Calculated properties

formula  symmetry  theory  remark  ω_max(Γ) [cm-1]
TiSiC2  R3m  DFT-PBE  without LO-TO splitting  739